Simulation summary

With DFT-PBEsol, we obtain for quaternary Heusler CrFeCoGe (+1.6% biaxial strain in the (001) plane) a density of states N(E) averaged over approximately E$_F$ ± 0.2 eV of 0.754 states/eV per atom, an average Fermi velocity of 1.354 10⁵ m/s, a near-E$_F$ spin polarization of 97.91 %, a largest single-site spin moment (m$_{max}$) of 1.697 Bohr magnetons, a MAE (positive for easy axis) of -0.028 meV per atom and a magnetocrystalline anisotropy energy density (positive for an easy axis) of -0.394 MJ/m³. With DFT-r2SCAN, we obtain for In3Al2GaN5Sb in Cm (on the lattice of In3Al2GaN5As) an avg. NN distance r$_{NN}$ of 2.035 angstrom and an average distance from the Sb site to its 4 nearest neighbors of 2.571 angstrom. With DFT-r2SCAN, we obtain for TbPdAl5 in P4/mmm a volume of 18 Å3/atom. Calculations on Sc$_2$Ti$_2$BiSb in I4mm with SevenNet-l3i5 (machine-learned potential) yield an E$_{form}$ of -0.6 eV atom⁻¹.